Simulation summary

Crystal, Space group, Case, Theory, Result, measured
tetragonal MgSnTe2, "P4/mmm, tetragonal", -, r2SCAN+rVV10, calculated band gap 0.00 eV, -
YCl3, -, 2D sheet, revTPSS, electron affinity 3.19 eV, -
Mg2Zn3O5, R3m, at 3 GPa, DFT-PBEsol, volume 11.6 Å³ per atom, -
austenitic Ni2MnGa, -, -, DFT (r2SCAN), net magnetic moment 1.19 μB per atom, saturation moment per atom = 1.05 μB